| compound | symmetry | case | theory | remark | result |
|---|---|---|---|---|---|
| MgSnSSe | - | 2D form | vdW-DF-cx | doubtful | EA 4.29 eV |
| IrY6O12 | R-3 | +4.5% uniaxial strain parallel to [0001] | LDA | - | magnetization M 0.16 μB per atom |